Calculations on tetragonal Ba2ZnF6 in I4/mmm with DFT (r2SCAN) yield a ρ of 5.56 g cm⁻³, a signed distance to the hull of all other phases (positive above) of 4 meV/atom and a cohesive energy of 4.87 eV/atom.

With r2SCAN+rVV10, we obtain for orthorhombic aluminium thiophosphate in P222 a ρ of 2.04 g cm⁻³, a signed distance to the hull of all other phases (positive above) of 23 meV/atom and a cohesive energy of 3.93 eV/atom.

Calculations on orthorhombic HfMoAl in Amm2 with DFT (r2SCAN) yield a ρ of 9.55 g cm⁻³, a signed distance to the hull of all other phases (positive above) of 11 meV/atom, a cohesive energy of 5.57 eV/atom and a N(E_F) of 0.77 per eV per atom.

With DFT (r2SCAN), we obtain for Mn5Co3 in Im-3m a ρ of 7.69 g cm⁻³, a signed distance to the hull of all other phases (positive above) of 71 meV/atom, a cohesive energy of 3.94 eV/atom and a N(E_F) of 0.16 per eV per atom.

Calculations on Cu2CdGeTe2Se2 in Fmm2 with DFT (r2SCAN) yield a ρ of 5.84 g cm⁻³, a signed distance to the hull of all other phases (positive above) of 29 meV/atom and a cohesive energy of 3.10 eV/atom.

With DFT (r2SCAN), we obtain for rhombohedral Ca2BiGaO6 in R3 a ρ of 6.09 g cm⁻³, a signed distance to the hull of all other phases (positive above) of 36 meV/atom and a cohesive energy of 4.82 eV/atom.

Calculations on rhombohedral Ti2In2N in R-3m with DFT (r2SCAN) yield a ρ of 6.84 g cm⁻³, a signed distance to the hull of all other phases (positive above) of 35 meV/atom, a cohesive energy of 4.72 eV/atom and a N(E_F) of 0.56 per eV per atom.

With DFT (r2SCAN), we obtain for orthorhombic PdPt2Zn8 in Immm a ρ of 10.57 g cm⁻³, a signed distance to the hull of all other phases (positive above) of 27 meV/atom, a cohesive energy of 2.89 eV/atom and a N(E_F) of 0.26 per eV per atom.

Calculations on hexagonal CaGaGe in P63/mmc with DFT (r2SCAN) yield a ρ of 4.56 g cm⁻³, a signed distance to the hull of all other phases (positive above) of -22 meV/atom, a cohesive energy of 3.55 eV/atom and a N(E_F) of 0.24 per eV per atom.

With DFT (r2SCAN), we obtain for KAsO2 in Cc a ρ of 3.40 g cm⁻³, a signed distance to the hull of all other phases (positive above) of 18 meV/atom and a cohesive energy of 4.00 eV/atom.

Calculations on chalcopyrite lithium selenoindate with r2SCAN+rVV10 yield a ρ of 4.49 g cm⁻³, a signed distance to the hull of all other phases (positive above) of -55 meV/atom and a cohesive energy of 3.44 eV/atom. Experiment gives LiInSe2 (orthorhombic, Pna21) a density of 4.47 g/cm³.

With DFT (r2SCAN), we obtain for rhombohedral Ca3RuO6 in R-3 a ρ of 3.86 g cm⁻³, a signed distance to the hull of all other phases (positive above) of 10 meV/atom, a cohesive energy of 5.37 eV/atom and a N(E_F) of 0.48 per eV per atom.

Calculations on monoclinic MgNiGe2O6 in C2/c with r2SCAN+U yield a ρ of 4.98 g cm⁻³ and a signed distance to the hull of all other phases (positive above) of 13 meV/atom.

Calculations on Ta9O21(PO4) in I-4 with DFT (r2SCAN) yield a ρ of 7.32 g cm⁻³, a signed distance to the hull of all other phases (positive above) of -10 meV/atom and a cohesive energy of 7.22 eV/atom.

With DFT (r2SCAN), we obtain for cubic TiSb12O20 in I23 a ρ of 6.09 g cm⁻³, a signed distance to the hull of all other phases (positive above) of 83 meV/atom and a cohesive energy of 4.29 eV/atom.

Calculations on tetragonal Y2MoO6 in P42/mnm with DFT (r2SCAN) yield a ρ of 5.06 g cm⁻³, a signed distance to the hull of all other phases (positive above) of 127 meV/atom and a cohesive energy of 6.52 eV/atom.

Calculations on tetragonal In2AlSb3 in I-4m2 with r2SCAN+rVV10 yield a ρ of 5.26 g cm⁻³, a signed distance to the hull of all other phases (positive above) of 8 meV/atom and a cohesive energy of 3.11 eV/atom.

Calculations on Sc4NiAg3 in P4/mmm with DFT (r2SCAN) yield a ρ of 6.21 g cm⁻³, a signed distance to the hull of all other phases (positive above) of 11 meV/atom, a cohesive energy of 3.98 eV/atom and a N(E_F) of 0.72 per eV per atom.

Calculations on trigonal disodium hexafluoroiridate in P-31m with DFT (r2SCAN) yield a ρ of 4.92 g cm⁻³, a signed distance to the hull of all other phases (positive above) of 19 meV/atom and a cohesive energy of 3.95 eV/atom.

With r2SCAN+rVV10, we obtain for rhombohedral CaPbTe2 in R-3m a ρ of 6.26 g cm⁻³, a signed distance to the hull of all other phases (positive above) of 25 meV/atom and a cohesive energy of 3.76 eV/atom.

Calculations on Sc3SbTe3 in Pmmm with DFT (r2SCAN) yield a ρ of 5.28 g cm⁻³, a signed distance to the hull of all other phases (positive above) of 40 meV/atom, a cohesive energy of 4.36 eV/atom and a N(E_F) of 0.06 per eV per atom.

Calculations on monoclinic Fe5Pd7 in C2/m with DFT (r2SCAN) yield a ρ of 10.13 g cm⁻³, a signed distance to the hull of all other phases (positive above) of 35 meV/atom, a cohesive energy of 4.44 eV/atom and a N(E_F) of 0.63 per eV per atom.

With DFT (r2SCAN), we obtain for Ag2CdSiTe4 in I-42m a ρ of 5.70 g cm⁻³, a signed distance to the hull of all other phases (positive above) of 5 meV/atom and a cohesive energy of 2.79 eV/atom.

Calculations on triclinic TiV15O24 in P1 with r2SCAN+U yield a ρ of 4.88 g cm⁻³ and a signed distance to the hull of all other phases (positive above) of 6 meV/atom.